Simulation summary

Within r2SCAN meta-GGA, an O atom (bonded to 2 Ga and 1 Zn; 3.00 Å from the defect) at an O vacancy holding two H (charge +2; as one H on metal and a hydroxyl; the missing O was bonded to 1 In, 1 Ga and 1 Zn; nearest metals Ga at 1.8 Å, In at 2.1 Å, Zn at 2.6 Å, Ga at 3.1 Å and Zn at 3.8 Å) in amorphous InGaZnO4 of low density (4.75 g/cm³) (remark: not checked against measurements; a learned potential made the glass; without the cell's charged background, about 0.2 eV higher per unit of positive charge; with the core hole its sign may differ) is found to have an initial-state ΔBE(O 1s) vs. the O mean in the defect-free film of 0.77 eV and an initial-state ΔBE(O 1s) vs. the same atom without the defect of 0.30 eV.